Calculated properties

With HSE, we obtain for the O$_{C}$–O$_{C}$ complex in 4H-CSi (4H polytype, charge -1, spin 1/2, on the hexagonal site of C and the hexagonal site of C, about C1 symmetry, nucleus: C with 4 Si at 1.87 to 1.94 Å, 1.94 Å from the atom with the most spin) an isotropic ¹³C hyperfine coupling a of 36.8 MHz, an axial ¹³C hyperfine coupling b (A∥ = a + 2b) of 5.13 MHz, a net spin on the atom (in its Voronoi cell) of 0.056 electrons, a net s spin on the atom (in its PAW sphere) of 0.006 electrons and a net p spin on the atom (in its PAW sphere) of 0.026 electrons.
Calculations on a vacancy of C in C (Fd-3m) (charge -2, spin 1, about C3v symmetry, nucleus: C with 4 C at 1.53 to 1.55 Å, 2.44 Å from the atom with the most spin, mean of 3 alike) with DD-PBE0 on HSE06 geometries yield an isotropic ¹³C hyperfine coupling a of 14.0 MHz, an axial ¹³C hyperfine coupling b (A∥ = a + 2b) of 1.78 MHz and a net spin on the atom (in its Voronoi cell) of 0.027 electrons.
Calculations on the V$_{N}$–C$_{N}$ complex in w-AlN (charge +1, spin 1/2, about Cs symmetry, nucleus: C with 4 Al at 1.85 to 1.99 Å, part of the defect, 4.44 Å from the atom with the most spin) with r2SCAN on HSE06 geometries (remark: in a test radical the isotropic part was over 25% off the all-electron value) yield an isotropic ¹³C hyperfine coupling a of 26.5 MHz and an axial ¹³C hyperfine coupling b (A∥ = a + 2b) of 12.7 MHz.